First-principles data

## reaction Ru(chd)(CO)3* → Ru(CO)3* + chd* on Ru(0001) precovered with 3.8 NH per nm², 1.59 nm² cell, chd: 1,3-cyclohexadiene
rev-vdW-DF2 results
remark: this method missed its lab check on clean surfaces' barriers; the barrier may be too high, as the path starts above the reactants' lowest state; only an estimate, as no saddle converged
barrier height from the adsorbed reactant to the transition state: 2.35 eV
transition-state energy relative to the gas-phase reactant: -0.90 eV

## dissociation of adsorbed SiHCl3 into adsorbed SiCl3 and H on Mo(110)
r2SCAN+rVV10//rev-vdW-DF2 results
remark: the same calculation in rev-vdW-DF2 missed its lab check; it probably has a faster way to split; the saddle is mainly another motion than the bond's breaking
barrier height from the adsorbed reactant to the transition state: 0.18 eV
transition-state energy relative to the gas-phase reactant: -0.57 eV

## CCHCHCHCC* → CCHCHCHC* + C* on Rh(111)
rev-vdW-DF2 results
remark: this method missed its lab check
barrier height from the adsorbed reactant to the transition state: 0.83 eV